First-principles data

With LAK on r2SCAN geometries, we obtain for a Ga atom (bonded to 4 O at 1.80 to 1.87 Å) in amorphous InGaO_x (In/Ga = 1/5) (quenched, defect-free, sample ID 3) (remark: such values missed their lab check; a learned potential made the glass) a ⁷¹Ga QCC (C_Q) of -23.0 MHz.